Q: What does HSE06 hybrid DFT give for Cs3Zr2I9 (space group P63/mmc)?
A: The calculated smallest direct gap is 1.35 eV.

Q: What does r2SCAN+D4 give for NpOF3 (space group R3m) (remark: the magnetic order is undecided)?
A: The largest local moment is 1.54 μ_B, the saturation magnetization is 0.29 T and the ferromagnetic stabilization energy relative to the lowest competing magnetic order is 0.0 meV per magnetic atom.